Computed values

HSE06-D3(BJ)//r²SCAN+rVV10 run on amorphous HfOF₂, ligand transfer F* + Al(CH3)3 → CH3* + AlF(CH3)2, which hands CH3 to a top Hf atom (originally bonded to 6 F), A = 1.39 nm² per surface cell (remark: r2SCAN+rVV10 missed its lab check on barriers; a higher saddle may lie on the way; a more strongly bound state lies off this path; one site of one small amorphous model; the barrier may be largely the molecule's release from another site) finished: largest cumulative energy rise from any state to a later one on the reaction and desorption pathway = 1.97 eV
DFT-r2SCAN run on amorphous In-Ga-Zn oxide (In:Ga:Zn = 10:1:1), Zn atom (bonded to 4 O at 1.86 to 2.18 Å), defect-free, quenched sample 7 (remark: such values missed their lab check; a learned potential made the glass) finished: QCC C_Q for Zn-67 = 49.3 MHz, asymmetry η_Q of the quadrupole coupling tensor = 0.79
a mean-field microkinetic model on RPBE//rev-vdW-DF2 (worse than guessing on published processes) run on Ni deposition on an Ni(111) substrate by thermal ALD with sequential exposures to Ni(CO)₄ and then (CH₃)₃CNH₂, doses: 10 Pa for 2 s then 100 Pa for 10 s, with 5 s purges (remark: this model missed its lab check; the model has no sink for the precursor's carbon, so any that stays limits growth; unlimited, CVD-like growth from an endless supply of gas, with solid C favoured) finished: net Ni loading per cycle at T = 200 °C = 80000 atoms/nm², net Ni loading per cycle at T = 300 °C = 170000 atoms/nm², net Ni loading per cycle at T = 400 °C = 160000 atoms/nm²
DFT-r2SCAN run on amorphous Ga-Zn-O with Ga:Zn = 2:1, Ga atom (bonded to 5 O; to 4 O without the defect; 3.92 Å from the defect) at an O vacancy with one H 2.5 Å away (charge -1; as H on metal; the missing O was bonded to 2 Ga and 2 Zn; the metals nearest to the vacant site are Zn at 1.6 Å, Ga at 2.1 Å, Ga at 2.2 Å, Zn at 2.4 Å and Ga at 3.6 Å) (remark: such values missed their lab check; a learned potential made the glass; metals trap two of the electrons) finished: NQCC C_Q for Ga-71 = 13.0 MHz, asymmetry η_Q of the quadrupole coupling tensor = 0.88
r²SCAN molecular dynamics run on CH₃-functionalized amorphous SiO₂ (4.1 Si-CH₃ per nm²), one impact of a neutral 25 eV Ar atom, incident along the normal, on a line that passes 0.98 Å from H 1.2 Å above the top and 1.54 Å from H 1.4 Å above the top, slab at 0 K (remark: not checked against measurements; a longer run might end differently; one trajectory, not a mean; a learned potential made the glass) finished: number of target bonds broken and not re-formed = 0.00
r²SCAN+rVV10//rev-vdW-DF2 run on HCHO* → CH₂* + O* on Ru(0001) precovered with 0.6 cymene nm⁻², 1.59 nm² cell, cymene: p-cymene (remark: not checked against measurements) finished: ΔE_rxn (species adsorbed separately) = -1.28 eV
LC-ωPBE-D3(BJ)/SMD//B3LYP-D4 with no outer waters run on SO₄²⁻ binding to [Ti(H₂O)₆]³⁺ in water to give [Ti(SO₄)(H₂O)₅]⁺ with release of H₂O, ligand, in any protonation state: sulfate (remark: the same calculation in ωB97M-V/SMD missed its lab check; the method's mean absolute error on like measurements is 10.4 log units) finished: base-10 logarithm of the binding constant K at 25 °C = 16.7
RPBE on rescaled r²SCAN geometries run on TiSi₂ (titanium disilicide) (space group Fddd), freestanding 2.98 nm thick membrane with (001) surface orientation, made, cell axes a, b, c in order of increasing length, atomic layers: 14, adsorbate: ordered atomic N on the top side, areal density: 5.1 atoms/nm² (remark: functionals differ widely on its moments) finished: density of states at the Fermi energy per conductor atom = 0.469 states/(eV atom)